DFT results

Within HSE06 on r²SCAN geometries, an O atom (bonded to 1 In and 2 Ga; 2.89 Å from the defect) at an O vacancy with one H 3.8 Å away (charge -1; as H on metal; the missing O was bonded to 3 Ga; the metals nearest to the vacant site are Ga at 1.4 Å, In at 2.1 Å, Zn at 2.4 Å, Ga at 3.3 Å and Ga at 3.4 Å) in amorphous In-Ga-Zn oxide (In:Ga:Zn = 1:3:2) (remark: such values missed their lab check; a learned potential made the glass; metals trap two of the electrons, and in HSE06 such forms are almost never as stable as charge +1) is found to have a NQCC C_Q for ¹⁷O of -5.70 MHz. Within r2SCAN, an O atom (bonded to 2 In and 2 Zn; 3.32 Å from the defect) at an O vacancy (charge +2; the missing O was bonded to 3 In and 1 Ga; nearest metals In at 2.0 Å, In at 2.2 Å, Ga at 2.4 Å, In at 2.8 Å and Zn at 3.6 Å) in a-InGaZnO4 (low density, 4.75 g/cc) (remark: such values missed their lab check; a learned potential made the glass; includes a lasting rearrangement of the glass) is found to have a NQCC C_Q for ¹⁷O of -1.44 MHz and an EFG asymmetry parameter η of 0.38. An O atom (bonded to 3 Ga; 3.96 Å from the defect) at interstitial H (charge -1; as a hydroxyl; nearest metals Ga at 2.2 Å, Ga at 2.7 Å, Ga at 2.7 Å, Ga at 2.8 Å and In at 3.0 Å) in amorphous In-Ga-Zn oxide (In:Ga:Zn = 1:4:1) was studied in HSE06 on r²SCAN geometries (remark: such values missed their lab check; a learned potential made the glass; metals trap two of the electrons, and in HSE06 such forms are almost never as stable as charge +1; includes a lasting rearrangement of the glass), where its NQCC C_Q for ¹⁷O equals 6.39 MHz. Within r2SCAN, an O atom (neighbours Ga at 1.80 Å (which has 4 O), Ga at 1.82 Å (3 O); 2.64 Å from the defect) at an O vacancy (charge 0; the missing O was bonded to 1 In and 2 Ga; nearest metals Ga at 1.3 Å, Ga at 1.8 Å, In at 2.4 Å, Ga at 3.3 Å and Ga at 3.6 Å) in amorphous oxide of In and Ga in the atomic ratio 1:5 (remark: such values missed their lab check; a learned potential made the glass; the sign means little, as η is near 1) is found to have a NQCC C_Q for ¹⁷O of 3.98 MHz and an EFG asymmetry parameter η of 0.95. Within HSE06 on r²SCAN geometries, an O atom (bonded to 3 In and 1 Zn; 2.64 Å from the defect) at an O vacancy holding one H (charge +1; as H on metal; the missing O was bonded to 3 In and 1 Zn; nearest metals In at 2.1 Å, In at 2.2 Å, Zn at 2.2 Å, In at 2.4 Å and Ga at 2.9 Å) in a-InGaZnO (In:Ga:Zn = 3:1:1) (remark: such values missed their lab check; a learned potential made the glass) is found to have a NQCC C_Q for ¹⁷O of 2.49 MHz. An O atom (bonded to 3 In and 1 Ga; 3.06 Å from the defect) at interstitial H (charge +1; as a hydroxyl; nearest metals Ga at 2.5 Å, In at 2.6 Å, Ga at 2.7 Å, Ga at 2.8 Å and In at 3.2 Å) in amorphous oxide of In and Ga in the atomic ratio 1:2 was studied in HSE06 on r²SCAN geometries (remark: such values missed their lab check; a learned potential made the glass), where its NQCC C_Q for ¹⁷O equals 1.59 MHz. An O atom (bonded to 2 Ga at 1.79 to 1.83 Å) in amorphous oxide of Ga and Zn in the atomic ratio 2:1 (defect-free quenched configuration #3) was studied in r2SCAN (remark: such values missed their lab check; a learned potential made the glass), where its NQCC C_Q for ¹⁷O equals -5.60 MHz and its EFG asymmetry parameter η equals 0.61. Within HSE06 on r²SCAN geometries, an O atom (bonded to 1 In and 2 Ga; 3.37 Å from the defect) at interstitial H (charge -1; as H on metal; nearest metals Zn at 1.6 Å, Ga at 1.8 Å, Ga at 2.6 Å, Ga at 3.2 Å and In at 3.2 Å) in a-InGaZnO (In:Ga:Zn = 1:2:1) (remark: such values missed their lab check; a learned potential made the glass; usually not the lowest form at this charge; includes a lasting rearrangement of the glass) is found to have a NQCC C_Q for ¹⁷O of -4.47 MHz. Within HSE06 on r²SCAN geometries, an O atom (bonded to 2 In and 2 Ga; 3.22 Å from the defect) at interstitial H (charge -1; as a hydroxyl; nearest metals Ga at 2.4 Å, In at 2.7 Å, In at 2.8 Å, Ga at 3.0 Å and Ga at 3.1 Å) in amorphous oxide of In and Ga in the atomic ratio 1:1 (remark: such values missed their lab check; a learned potential made the glass; it may ionize in a larger cell; metals trap two of the electrons, and in HSE06 such forms are almost never as stable as charge +1) is found to have a NQCC C_Q for ¹⁷O of 2.56 MHz. Within HSE06 on r²SCAN geometries, an O atom (bonded to 4 Zn at 1.92 to 2.12 Å) in amorphous Ga-Zn oxide (Ga:Zn = 1:5) (defect-free, quenched sample 5) (remark: such values missed their lab check; a learned potential made the glass) is found to have a NQCC C_Q for ¹⁷O of -1.81 MHz. An O atom (bonded to 3 In and 1 Zn; 3.80 Å from the defect) at an O vacancy with one H 3.7 Å away (charge +1; as H on metal; the missing O was bonded to 3 In and 1 Zn; the metals nearest to the vacant site are Zn at 1.6 Å, In at 2.1 Å, In at 2.6 Å, Zn at 3.0 Å and In at 3.0 Å) in a-InGaZnO (In:Ga:Zn = 5:1:3) was studied in r2SCAN (remark: such values missed their lab check; a learned potential made the glass), where its NQCC C_Q for ¹⁷O equals 2.56 MHz and its EFG asymmetry parameter η equals 0.13. An O atom (bonded to 3 In and 1 Zn; 2.56 Å from the defect) at an O vacancy with one H 3.5 Å away (charge -1; as H on metal; the missing O was bonded to 3 In and 1 Zn; the metals nearest to the vacant site are In at 1.9 Å, In at 2.2 Å, In at 2.2 Å, In at 2.4 Å and Zn at 2.9 Å) in amorphous In-Ga-Zn oxide (In:Ga:Zn = 4:2:3) was studied in r2SCAN (remark: such values missed their lab check; a learned potential made the glass; it may ionize in a larger cell; metals trap two of the electrons, and in HSE06 such forms are almost never as stable as charge +1; the sign means little, as η is near 1), where its NQCC C_Q for ¹⁷O equals -3.10 MHz and its EFG asymmetry parameter η equals 0.91.